Computed values

compound, case, functional, remark, mean Z* of Cr [e], mean Z* of Hf [e], mean Z* of Zr [e], mean Z* of O [e]
monoclinic (P21/c) Hf0.5Zr0.5O2 with Cr on 18.8% of the cation sites and compensating vacancies on 4.69% of the O sites, "stress-free, one quasi-random Hf13Zr13Cr6O61 cell", r2SCAN+rVV10, "the atoms moved further after the cell was relaxed, which leaves some stress", 3.32, 5.17, 5.23, -2.54